First-principles data

| Formula | Space group | Theory | Result |
|---|---|---|---|
| MgBiO3 | R3, no. 146 | DFT-PBEsol | arithmetic mean of the Voigt and Reuss shear moduli 54.62 GPa; Hill Young's modulus E_H 141.7 GPa; single-crystal elastic constant C11 206.5 GPa; single-crystal elastic constant C12 100.1 GPa |
| In4Se3S | P3m1 | SevenNet-l3i5+D3(BJ) (machine-learned potential) | arithmetic mean of the Voigt and Reuss shear moduli 12.51 GPa; Hill Young's modulus E_H 33.03 GPa; single-crystal elastic constant C11 64.76 GPa; single-crystal elastic constant C12 33.06 GPa; single-crystal elastic constant C13 13.36 GPa; single-crystal elastic constant C33 40.95 GPa |
| Ag3AuCd2O8 | P-1 | MACE-MPA-0 (machine-learned potential) | arithmetic mean of the Voigt and Reuss shear moduli 35.46 GPa; Hill Young's modulus E_H 94.38 GPa; maximum zone-centre phonon frequency ω_max of the modelled cell 542.9 1/cm; mixing energy relative to Ag2CdO4 and Au2CdO4 in the I41/a structure -3.335 meV atom⁻¹; Poisson's ratio (Voigt–Reuss–Hill average) 0.331; polycrystalline longitudinal sound velocity 4.211 km s⁻¹ |
| CuGa2PSe2 | I-4m2, no. 119 | PET-OMAD-S (machine-learned potential) | arithmetic mean of the Voigt and Reuss shear moduli 33.43 GPa; Hill Young's modulus E_H 86.82 GPa; Poisson's ratio (Voigt–Reuss–Hill average) 0.299; polycrystalline longitudinal sound velocity 4.745 km s⁻¹; transverse acoustic velocity v_T in polycrystalline form 2.543 km s⁻¹; elastic-constant Debye temperature T_D 306.5 K |